Computed values

## Ge$_5$S$_2$SeTe$_2$ (space group R$\bar{3}$m)
PET-MAD-S 1.6 (machine-learned potential) results
elastic stiffness c44: 48.80 GPa
Poisson's ratio from the Hill-averaged bulk and shear moduli: 0.244
polycrystalline longitudinal sound velocity: 4.365 km s⁻¹
S-wave velocity of the polycrystalline material: 2.541 km s⁻¹
Debye temperature Θ$_D$ from the average sound velocity: 294.9 K